Computed values

r²SCAN gives an O atom (bonded to 2 In and 2 Zn; 3.31 Å from the defect) at interstitial H (charge -1; as H on metal; nearest metals In at 1.8 Å, Zn at 1.9 Å, In at 2.7 Å, Zn at 2.8 Å and Zn at 3.6 Å) in amorphous In-Ga-Zn-O (In:Ga:Zn = 5:1:3) (remark: not checked against measurements; a learned potential made the glass; usually not the lowest form at this charge; without the cell's charged background, about 0.2 eV higher per unit of positive charge; with the core hole its sign may differ) an initial-state O 1s binding-energy shift (relative to its element's mean in the defect-free film) of -0.14 eV and an initial-state O 1s binding-energy shift (relative to the same atom without the defect) of -0.17 eV. r²SCAN gives an O atom (bonded to 2 Ga and 1 Zn; 2.96 Å from the defect) at an O vacancy holding one H (charge -1; as H on metal; the missing O was bonded to 1 In, 1 Ga and 1 Zn; nearest metals Zn at 1.6 Å, Ga at 2.1 Å, In at 2.7 Å, In at 3.6 Å and In at 3.7 Å) in amorphous InGaZnO4 of low density (5.24 g/cm³) (remark: not checked against measurements; a learned potential made the glass; metals trap two of the electrons, and in HSE06 such forms are almost never as stable as charge +1; includes a lasting rearrangement of the glass; without the cell's charged background, about 0.2 eV higher per unit of positive charge; with the core hole its sign may differ) an initial-state O 1s binding-energy shift (relative to its element's mean in the defect-free film) of 0.50 eV and an initial-state O 1s binding-energy shift (relative to the same atom without the defect) of 0.09 eV. r²SCAN predicts that an O atom (bonded to 2 Ga and 2 Zn; to 1 Ga and 2 Zn without the defect; 2.65 Å from the defect) at interstitial H (charge -1; as H on metal; nearest metals Ga at 1.6 Å, Ga at 2.0 Å, Zn at 2.6 Å, Zn at 3.1 Å and In at 3.3 Å) in amorphous In-Ga-Zn-O (In:Ga:Zn = 2:1:3) (remark: not checked against measurements; a learned potential made the glass; usually not the lowest form at this charge; without the cell's charged background, about 0.2 eV higher per unit of positive charge; with the core hole its sign may differ) has an initial-state O 1s binding-energy shift (relative to its element's mean in the defect-free film) of -0.36 eV and an initial-state O 1s binding-energy shift (relative to the same atom without the defect) of 0.19 eV. r²SCAN gives an O atom (bonded to 4 In; 2.90 Å from the defect) at an O vacancy holding one H (charge +1; as H on metal; the missing O was bonded to 4 In; nearest metals In at 2.2 Å, In at 2.2 Å, In at 2.3 Å, In at 2.3 Å and In at 3.4 Å) in amorphous In-Ga-Zn oxide (In:Ga:Zn = 10:1:1) (remark: not checked against measurements; a learned potential made the glass; without the cell's charged background, about 0.2 eV higher per unit of positive charge; with the core hole its sign may differ) an initial-state O 1s binding-energy shift (relative to its element's mean in the defect-free film) of 0.36 eV and an initial-state O 1s binding-energy shift (relative to the same atom without the defect) of 0.18 eV. r²SCAN gives an O atom (neighbours In at 2.18 Å (which has 5 O), In at 2.22 Å (5 O), In at 2.36 Å (6 O), In at 2.39 Å (5 O); 2.61 Å from the defect) at an O vacancy holding one H (charge +1; as H on metal; the missing O was bonded to 3 In and 1 Ga; nearest metals Ga at 2.0 Å, In at 2.3 Å, In at 2.4 Å, In at 2.5 Å and In at 2.9 Å) in amorphous In-Ga-Zn-O (In:Ga:Zn = 3:1:1) (remark: not checked against measurements; a learned potential made the glass; without the cell's charged background, about 0.2 eV higher per unit of positive charge; with the core hole its sign may differ) an initial-state O 1s binding-energy shift (relative to its element's mean in the defect-free film) of 0.10 eV and an initial-state O 1s binding-energy shift (relative to the same atom without the defect) of 0.39 eV. r²SCAN predicts that an O atom (bonded to 3 In and 1 Zn; to 2 In and 2 Zn without the defect; 2.84 Å from the defect) at interstitial H (charge -1; as H on metal; nearest metals Zn at 1.7 Å, In at 1.8 Å, In at 2.4 Å, In at 3.1 Å and Zn at 3.6 Å) in amorphous In-Ga-Zn-O (In:Ga:Zn = 2:1:2) (remark: not checked against measurements; a learned potential made the glass; usually not the lowest form at this charge; without the cell's charged background, about 0.2 eV higher per unit of positive charge; with the core hole its sign may differ) has an initial-state O 1s binding-energy shift (relative to its element's mean in the defect-free film) of -0.51 eV and an initial-state O 1s binding-energy shift (relative to the same atom without the defect) of -0.31 eV. r²SCAN predicts that an O atom (bonded to 1 Ga and 3 Zn; 3.35 Å from the defect) at an O vacancy holding one H (charge -1; as H on metal; the missing O was bonded to 2 In and 2 Zn; nearest metals Zn at 2.0 Å, Zn at 2.1 Å, In at 2.1 Å, In at 2.3 Å and In at 3.7 Å) in amorphous In-Ga-Zn-O (In:Ga:Zn = 5:1:6) (remark: not checked against measurements; a learned potential made the glass; metals trap two of the electrons, and in HSE06 such forms are almost never as stable as charge +1; includes a lasting rearrangement of the glass; without the cell's charged background, about 0.2 eV higher per unit of positive charge; with the core hole its sign may differ) has an initial-state O 1s binding-energy shift (relative to its element's mean in the defect-free film) of 0.25 eV and an initial-state O 1s binding-energy shift (relative to the same atom without the defect) of 0.10 eV. r²SCAN gives an O atom (bonded to 2 In and 1 Ga; 3.20 Å from the defect) (the higher in shift of 2 such) at an O vacancy (charge 0; the missing O was bonded to 2 In and 1 Ga; nearest metals In at 1.6 Å, In at 1.8 Å, Ga at 2.2 Å, Ga at 3.6 Å and Ga at 3.7 Å) in a-In-Ga-O (cation ratio In:Ga = 1:1) (remark: not checked against measurements; a learned potential made the glass; with the core hole its sign may differ) an initial-state O 1s binding-energy shift (relative to its element's mean in the defect-free film) of -0.33 eV and an initial-state O 1s binding-energy shift (relative to the same atom without the defect) of -0.18 eV. r²SCAN gives an O atom (bonded to 1 In, 1 Ga and 2 Zn; 2.84 Å from the defect) at interstitial H (charge -1; as H on metal; nearest metals Zn at 1.7 Å, In at 1.9 Å, Zn at 2.3 Å, Zn at 2.9 Å and Ga at 3.1 Å) in amorphous In-Ga-Zn-O (In:Ga:Zn = 1:1:2) (remark: not checked against measurements; a learned potential made the glass; usually not the lowest form at this charge; includes a lasting rearrangement of the glass; without the cell's charged background, about 0.2 eV higher per unit of positive charge; with the core hole its sign may differ) an initial-state O 1s binding-energy shift (relative to its element's mean in the defect-free film) of 0.04 eV and an initial-state O 1s binding-energy shift (relative to the same atom without the defect) of -0.12 eV. r²SCAN predicts that an O atom (bonded to 3 In; 2.44 Å from the defect) at an O vacancy holding one H (charge +1; as H on metal; the missing O was bonded to 4 In; nearest metals In at 2.2 Å, In at 2.2 Å, In at 2.4 Å, In at 2.6 Å and In at 3.6 Å) in amorphous In₂O₃ (a-In₂O₃) (remark: not checked against measurements; a learned potential made the glass; includes a lasting rearrangement of the glass; without the cell's charged background, about 0.2 eV higher per unit of positive charge; with the core hole its sign may differ) has an initial-state O 1s binding-energy shift (relative to its element's mean in the defect-free film) of 0.13 eV and an initial-state O 1s binding-energy shift (relative to the same atom without the defect) of 0.54 eV. r²SCAN gives an O atom (bonded to 3 In and 1 Zn; 3.54 Å from the defect) at interstitial H (charge +1; as a hydroxyl; nearest metals Zn at 2.5 Å, In at 2.6 Å, In at 2.6 Å, Zn at 2.6 Å and Zn at 2.9 Å) in amorphous In-Zn oxide (In:Zn = 1:1) (remark: not checked against measurements; a learned potential made the glass; includes a lasting rearrangement of the glass; without the cell's charged background, about 0.2 eV higher per unit of positive charge; with the core hole its sign may differ) an initial-state O 1s binding-energy shift (relative to its element's mean in the defect-free film) of -0.38 eV and an initial-state O 1s binding-energy shift (relative to the same atom without the defect) of -0.03 eV. r²SCAN predicts that an O atom (bonded to 2 In and 2 Ga; 3.98 Å from the defect) at interstitial H (charge -1; as H on metal; nearest metals Ga at 1.8 Å, In at 1.9 Å, In at 2.7 Å, Ga at 2.9 Å and Ga at 3.4 Å) in a-In-Ga-O (cation ratio In:Ga = 1:2) (remark: not checked against measurements; a learned potential made the glass; usually not the lowest form at this charge; without the cell's charged background, about 0.2 eV higher per unit of positive charge; with the core hole its sign may differ) has an initial-state O 1s binding-energy shift (relative to its element's mean in the defect-free film) of -0.29 eV and an initial-state O 1s binding-energy shift (relative to the same atom without the defect) of -0.10 eV. r²SCAN gives an O atom (bonded to 1 In and 2 Ga; 3.42 Å from the defect) at an O vacancy (charge +2; the missing O was bonded to 2 In and 1 Ga; nearest metals In at 2.4 Å, In at 2.5 Å, Ga at 3.0 Å, In at 3.2 Å and Ga at 3.4 Å) in amorphous In-Ga oxide (In:Ga = 3:1) (remark: not checked against measurements; a learned potential made the glass; without the cell's charged background, about 0.2 eV higher per unit of positive charge; with the core hole its sign may differ) an initial-state O 1s binding-energy shift (relative to its element's mean in the defect-free film) of 0.32 eV and an initial-state O 1s binding-energy shift (relative to the same atom without the defect) of 0.20 eV. r²SCAN predicts that an O atom (bonded to 1 In, 1 Ga and 1 Zn; 2.92 Å from the defect) at interstitial H (charge +1; as a hydroxyl; nearest metals Ga at 2.5 Å, Zn at 2.5 Å, Zn at 2.5 Å, Zn at 2.6 Å and Zn at 2.9 Å) in amorphous In-Ga-Zn-O (In:Ga:Zn = 1:1:4) (remark: not checked against measurements; a learned potential made the glass; without the cell's charged background, about 0.2 eV higher per unit of positive charge; with the core hole its sign may differ) has an initial-state O 1s binding-energy shift (relative to its element's mean in the defect-free film) of -0.32 eV and an initial-state O 1s binding-energy shift (relative to the same atom without the defect) of 0.06 eV. r²SCAN gives an O atom (bonded to 2 In and 1 Zn; to 2 In and 2 Zn without the defect; 3.07 Å from the defect) at an O vacancy holding one H (charge +1; as H on metal; the missing O was bonded to 3 In and 1 Zn; nearest metals Zn at 1.7 Å, In at 2.2 Å, In at 2.5 Å, In at 2.6 Å and In at 3.4 Å) in amorphous In-Ga-Zn-O (In:Ga:Zn = 3:1:2) (remark: not checked against measurements; a learned potential made the glass; includes a lasting rearrangement of the glass; without the cell's charged background, about 0.2 eV higher per unit of positive charge; with the core hole its sign may differ) an initial-state O 1s binding-energy shift (relative to its element's mean in the defect-free film) of 0.08 eV and an initial-state O 1s binding-energy shift (relative to the same atom without the defect) of -0.39 eV. r²SCAN predicts that an O atom (bonded to 4 Zn; 3.17 Å from the defect) at an O vacancy (charge +2; the missing O was bonded to 1 In and 3 Zn; nearest metals In at 2.1 Å, Zn at 2.3 Å, Zn at 2.7 Å, Zn at 3.1 Å and Zn at 3.2 Å) in a-In-Zn-O (cation ratio In:Zn = 1:3) (remark: not checked against measurements; a learned potential made the glass; without the cell's charged background, about 0.2 eV higher per unit of positive charge; with the core hole its sign may differ) has an initial-state O 1s binding-energy shift (relative to its element's mean in the defect-free film) of 0.12 eV and an initial-state O 1s binding-energy shift (relative to the same atom without the defect) of 0.01 eV. r²SCAN predicts that an O atom (bonded to 1 Ga and 2 Zn; 3.36 Å from the defect) at interstitial H (charge -1; as a hydroxyl; nearest metals Zn at 2.6 Å, Zn at 2.6 Å, Zn at 2.6 Å, Zn at 2.7 Å and Zn at 2.7 Å) in a-Ga-Zn-O (cation ratio Ga:Zn = 2:1) (remark: not checked against measurements; a learned potential made the glass; metals trap two of the electrons, and in HSE06 such forms are almost never as stable as charge +1; includes a lasting rearrangement of the glass; without the cell's charged background, about 0.2 eV higher per unit of positive charge; with the core hole its sign may differ) has an initial-state O 1s binding-energy shift (relative to its element's mean in the defect-free film) of -1.06 eV and an initial-state O 1s binding-energy shift (relative to the same atom without the defect) of -0.63 eV. r²SCAN gives an O atom (bonded to 1 In and 4 Zn; 2.71 Å from the defect) at an O vacancy holding two H (charge 0; as two H on metals; the missing O was bonded to 3 In; nearest metals In at 2.0 Å, In at 2.3 Å, In at 2.8 Å, Zn at 3.5 Å and Zn at 3.6 Å) in a-In-Zn-O (cation ratio In:Zn = 1:5) (remark: not checked against measurements; a learned potential made the glass; with the core hole its sign may differ) an initial-state O 1s binding-energy shift (relative to its element's mean in the defect-free film) of 0.22 eV and an initial-state O 1s binding-energy shift (relative to the same atom without the defect) of -0.14 eV. r²SCAN predicts that an O atom (bonded to 1 Ga and 3 Zn; 3.24 Å from the defect) at interstitial H (charge +1; as a hydroxyl; nearest metals Zn at 2.4 Å, Zn at 2.5 Å, Zn at 2.7 Å, Ga at 2.9 Å and In at 2.9 Å) in amorphous In-Ga-Zn-O (In:Ga:Zn = 1:3:6) (remark: not checked against measurements; a learned potential made the glass; without the cell's charged background, about 0.2 eV higher per unit of positive charge; with the core hole its sign may differ) has an initial-state O 1s binding-energy shift (relative to its element's mean in the defect-free film) of -0.38 eV and an initial-state O 1s binding-energy shift (relative to the same atom without the defect) of 0.05 eV. r²SCAN gives an O atom (bonded to 4 In; 3.18 Å from the defect) at interstitial H (charge +1; as a hydroxyl; nearest metals In at 2.4 Å, In at 2.6 Å, Ga at 2.6 Å, Ga at 2.6 Å and Zn at 2.7 Å) in amorphous In-Ga-Zn-O (In:Ga:Zn = 3:2:1) (remark: not checked against measurements; a learned potential made the glass; without the cell's charged background, about 0.2 eV higher per unit of positive charge; with the core hole its sign may differ) an initial-state O 1s binding-energy shift (relative to its element's mean in the defect-free film) of -0.31 eV and an initial-state O 1s binding-energy shift (relative to the same atom without the defect) of -0.01 eV. PBEsol on HSE06 geometries predicts that the model's only O atom bonded to two Hf and two Zn in the amorphous HfO2 in a stack of bilayer of a-HfO₂ on top of a-InGaZnO₄ (remark: atoms' shifts narrowly missed their lab check; one small model of the interface; the band offset between the layers probably has the wrong sign) has an initial-state O 1s binding-energy shift (relative to the mean line inside the amorphous InGaZnO4) of -0.28 eV. r²SCAN predicts that an O atom (bonded to 1 In, 1 Ga and 1 Zn; to 1 In, 1 Ga and 2 Zn without the defect; 3.96 Å from the defect) at interstitial H (charge -1; as H on metal; nearest metals Ga at 1.6 Å, Ga at 1.7 Å, Ga at 2.9 Å, Ga at 3.1 Å and Ga at 3.2 Å) in amorphous In-Ga-Zn-O (In:Ga:Zn = 1:4:1) (remark: not checked against measurements; a learned potential made the glass; usually not the lowest form at this charge; without the cell's charged background, about 0.2 eV higher per unit of positive charge; with the core hole its sign may differ) has an initial-state O 1s binding-energy shift (relative to its element's mean in the defect-free film) of -0.62 eV and an initial-state O 1s binding-energy shift (relative to the same atom without the defect) of -0.48 eV. r²SCAN gives an O atom (bonded to 4 Zn; 3.87 Å from the defect) at interstitial H (charge -1; as a hydroxyl; nearest metals Zn at 2.4 Å, Ga at 2.5 Å, Zn at 3.0 Å, In at 3.2 Å and Ga at 3.3 Å) in amorphous In-Ga-Zn-O (In:Ga:Zn = 4:2:3) (remark: not checked against measurements; a learned potential made the glass; it may ionize in a larger cell; metals trap two of the electrons, and in HSE06 such forms are almost never as stable as charge +1; includes a lasting rearrangement of the glass; without the cell's charged background, about 0.2 eV higher per unit of positive charge; with the core hole its sign may differ) an initial-state O 1s binding-energy shift (relative to its element's mean in the defect-free film) of 0.31 eV and an initial-state O 1s binding-energy shift (relative to the same atom without the defect) of 0.12 eV. r²SCAN predicts that an O atom (bonded to 2 In and 1 Zn; 3.26 Å from the defect) at an O vacancy holding two H (charge 0; as two H on metals; the missing O was bonded to 4 In; nearest metals In at 1.9 Å, In at 2.4 Å, In at 2.6 Å, In at 3.5 Å and In at 3.6 Å) in amorphous In-Ga-Zn-O (In:Ga:Zn = 2:1:1) (remark: not checked against measurements; a learned potential made the glass; includes a lasting rearrangement of the glass; with the core hole its sign may differ) has an initial-state O 1s binding-energy shift (relative to its element's mean in the defect-free film) of -0.02 eV and an initial-state O 1s binding-energy shift (relative to the same atom without the defect) of -0.05 eV.